DFT results

r2SCAN meta-GGA run on BPd2 (Pnnm) finished: elongation of the equilibrium crystal habit = 1.12, equilibrium morphology flatness = 1.03, Wulff area ratio A_{hkl}/A_total for the dominant form = 25 %, weighted surface energy of the Wulff shape = 1.627 J m-2, formation energy of a 5 nm nanoparticle = -0.114 eV/atom, sphericity of the Wulff shape = 0.95
r2SCAN+U run on AlMoO3 (P21/m) finished: elongation of the equilibrium crystal habit = 1.017, equilibrium morphology flatness = 2.29, Wulff area ratio A_{hkl}/A_total for the dominant form = 48 %, weighted surface energy of the Wulff shape = 0.95 J m-2, formation energy of a 5 nm nanoparticle = -2.462 eV/atom
r2SCAN meta-GGA run on MoSiZr (Pnma) finished: elongation of the equilibrium crystal habit = 1.01, equilibrium morphology flatness = 1.03, Wulff area ratio A_{hkl}/A_total for the dominant form = 31.2 %, weighted surface energy of the Wulff shape = 2.37 J m-2, formation energy of a 5 nm nanoparticle = -0.446 eV/atom, sphericity of the Wulff shape = 0.95
r2SCAN meta-GGA run on CeThCN (P4/mmm) finished: elongation of the equilibrium crystal habit = 1.12, equilibrium morphology flatness = 1, Wulff area ratio A_{hkl}/A_total for the dominant form = 69 %, weighted surface energy of the Wulff shape = 0.85 J m-2, formation energy of a 5 nm nanoparticle = -0.889 eV/atom, sphericity of the Wulff shape = 0.80
r2SCAN meta-GGA run on O2TeY2 (I4/mmm) finished: elongation of the equilibrium crystal habit = 1, equilibrium morphology flatness = 1.44, Wulff area ratio A_{hkl}/A_total for the dominant form = 41 %, weighted surface energy of the Wulff shape = 0.841 J m-2, formation energy of a 5 nm nanoparticle = -3.123 eV/atom, sphericity of the Wulff shape = 0.92
r2SCAN+rVV10 run on GaSbTe2 (R-3m) finished: elongation of the equilibrium crystal habit = 1, equilibrium morphology flatness = 1.06, weighted surface energy of the Wulff shape = 0.396 J m-2, formation energy of a 5 nm nanoparticle = -0.041 eV/atom, sphericity of the Wulff shape = 0.95
r2SCAN meta-GGA run on B2MoTa (Amm2) finished: elongation of the equilibrium crystal habit = 1.02, equilibrium morphology flatness = 1.001, Wulff area ratio A_{hkl}/A_total for the dominant form = 54 %, weighted surface energy of the Wulff shape = 3.00 J m-2, formation energy of a 5 nm nanoparticle = -0.450 eV/atom, sphericity of the Wulff shape = 0.93
r2SCAN+rVV10 run on CdN4Ti6 (Cmcm) finished: elongation of the equilibrium crystal habit = 1.04, equilibrium morphology flatness = 1.009, weighted surface energy of the Wulff shape = 1.99 J m-2, formation energy of a 5 nm nanoparticle = -1.287 eV/atom, sphericity of the Wulff shape = 0.88
r2SCAN+rVV10 run on Ca2Cu6P5 (I4/mmm) finished: elongation of the equilibrium crystal habit = 1, equilibrium morphology flatness = 1.45, Wulff area ratio A_{hkl}/A_total for the dominant form = 81 %, weighted surface energy of the Wulff shape = 0.884 J m-2, formation energy of a 5 nm nanoparticle = -0.444 eV/atom, sphericity of the Wulff shape = 0.88
r2SCAN meta-GGA run on Pm4HgSe3 (I4/mmm) finished: elongation of the equilibrium crystal habit = 1.02, equilibrium morphology flatness = 1, weighted surface energy of the Wulff shape = 0.67 J m-2, formation energy of a 5 nm nanoparticle = -1.584 eV/atom, {001} Wulff area fraction = 32.8 %
r2SCAN+rVV10 run on Ba4Ge2O (P21/m) finished: elongation of the equilibrium crystal habit = 1.169, equilibrium morphology flatness = 1.39, Wulff area ratio A_{hkl}/A_total for the dominant form = 19 %, weighted surface energy of the Wulff shape = 0.49 J m-2, formation energy of a 5 nm nanoparticle = -1.074 eV/atom, sphericity of the Wulff shape = 0.93
r2SCAN meta-GGA run on Ba4Nb9O18Zr (I4/mmm) finished: elongation of the equilibrium crystal habit = 1, equilibrium morphology flatness = 1.19, Wulff area ratio A_{hkl}/A_total for the dominant form = 42 %, weighted surface energy of the Wulff shape = 1.36 J m-2, formation energy of a 5 nm nanoparticle = -2.734 eV/atom, sphericity of the Wulff shape = 0.87